Calculated properties

| crystal | system | functional | remark | alloy formation energy referenced to the corresponding SnS₂ and SnSe₂ sheets [meV atom⁻¹] |
|---|---|---|---|---|
| ordered SnSe₁.₅S₀.₅ | sheet | PET-OMAD-S (machine-learned potential) | doubtful: the cell and its end members may not have kept one structure | 4.749 |
| SnSeS | sheet | DFT-LDA | doubtful: the cell and its end members may not have kept one structure | 5.627 |